With vdW-DF-cx, we obtain for Mg2C (Fm-3m, cubic) ((001) plane strained biaxially by +3%) (remark: without LO-TO splitting) an ω_max(Γ) of 366 cm⁻¹.
With TM, we obtain for WC-type ZrS (P-6m2) an electronic density of states near the Fermi level (within about 0.2 eV) of 0.090 states/eV per atom.
Calculations on BeHgS2 (I-42d, tetragonal) with vdW-DF3-opt1 yield a calculated smallest valence-to-conduction band gap at the same k-point of 1.429 eV.
With B1WC, we obtain for Al3NP2 (Imm2, orthorhombic) (at 5 GPa) a calculated energy gap of 1.01 eV.
With HSE06, we obtain for Pb7S2Se2Te3 (C2/m, monoclinic) a calculated smallest valence-to-conduction band gap at the same k-point of 0.855 eV and a direction-averaged hole mass m_h (harmonic mean) of 0.130 m₀.
With HSE06@PBE, we obtain for hexagonal Li3P a calculated energy gap of 1.33 eV.
With PBEsol, we obtain for Ga3PAs2 (I-4m2, tetragonal) ((001) plane strained biaxially by -1.2%) a mean atomic volume of 21.5 Å³/atom.
With PBEsol+DMFT, we obtain for Ta2Ru3C2N3 (P3m1, trigonal) a calculated energy gap of 0.00 eV.
With HSE06, we obtain for Zr2GeC (R-3m, rhombohedral) an electronic density of states near the Fermi level (within about 0.2 eV) of 0.371 states/eV per atom and a Fermi-surface average of v_F of 6.028 10⁵ m/s.
Calculations on antiperovskite La3AlN with HSE06 yield a formation enthalpy of -0.84 eV per atom.
With MACE-MPA-0 (machine-learned potential), we obtain for ZrRuFeSn (F-43m) (+2.4% uniaxial strain along [110]) a mean atomic volume of 16.4 Å³/atom.
With HSE06, we obtain for Li6YLuBi4 (C2/m, monoclinic) a formation enthalpy of -0.79 eV per atom.
With PBEsol, we obtain for GaAl5N4P2 (P3m1, trigonal) a mean atomic volume of 13.3 Å³/atom.
With r2SCAN, we obtain for WVC2 (P31m, trigonal) (with the lattice vectors of WTiC2) a calculated energy gap of 0.00 eV.
With mBEEF, we obtain for ordered Sc0.5Al0.5N (I41/amd, tetragonal) ((110) plane strained biaxially by -3%) an energy difference ΔE with respect to the unstrained lattice of 33.34 meV per atom and a mean in-plane normal stress in the tension-positive convention of -18.61 GPa.
With HSE06, we obtain for AlSb3S2Se4 (Cm) a calculated energy gap of 1.87 eV.
With r2SCAN, we obtain for BiSb3Se4Te2 (Cm, monoclinic) (remark: doubtful: it includes the strain energy of another functional's geometry) a formation enthalpy of -0.25 eV per atom.
Calculations on Bi2S2Se (R3m, rhombohedral) with r2SCAN+D3(BJ) yield a calculated smallest valence-to-conduction band gap at the same k-point of 0.842 eV.
With PBEsol, we obtain for Ba2HfZrO6 (Fm-3m, cubic) ((001) plane strained biaxially by -3%) a softest optical mode frequency at q = 0 (negative if unstable) of -133.4 cm⁻¹.
Calculations on HfOHI (R-3m, rhombohedral) with LDA yield a mean atomic volume of 14.9 Å³/atom.
Calculations on Cs2GeP2 (Ibam) with HSE06 (remark: without LO-TO splitting) yield an ω_max(Γ) of 364 cm⁻¹.
Calculations on La6Cu3Ni (Amm2) (-0.5% uniaxial strain along [010]) with r2SCAN yield a mean atomic volume of 26.7 Å³/atom.
Calculations on Tl4GeSb2Te (I-42m) with PBEsol yield a mean atomic volume of 35.7 Å³/atom.
With PET-OMAD-S (machine-learned potential), we obtain for B12AsP (R3m, rhombohedral) a κ_l,avg (300 K) of 96.93 W/mK, a phonon thermal conductivity perpendicular to the c-axis at 300 K of 99.63 W/mK, a lattice thermal conductivity in the c direction at 300 K of 91.53 W/mK and an orientation-averaged phonon thermal conductivity at 300 K for isotopically pure material of 104.9 W/mK.